DFT results

Compound & Symmetry & Theory & Magnetic moment per atom [μB per atom] \\
\hline
Cl4 Li2 Sr1 & I$\bar{4}$ & DFT-r2SCAN & 0.00 \\
Ca1 Li1 Sb1 & F$\bar{4}$3m & DFT-r2SCAN & 0.00 \\
Cu1 Ga1 Mg2 S4 & I$\bar{4}$2m & r²SCAN+rVV10 & 0.00 \\
Al3 O6 Y1 & C2/c & DFT-r2SCAN & 0.00 \\